Computed values

Q: What does r2SCAN give for Mn2FeAl (space group Imm2)?
A: The bulk elastic modulus is 105 GPa.

Task: estimate the PBEsol result for Sc2Zr3Ge4 (space group P21/c).
Answer: shear modulus 66 GPa and E-modulus 166 GPa

Q: What does r2SCAN give for MnAg20Au15 (space group Pmm2)?
A: The V/N is 17.3 Å^3/atom.

Q: What does r2SCAN give for V2Ga5(210) surface (space group P4/mbm)?
A: The specific surface energy is 1.43 J/m2.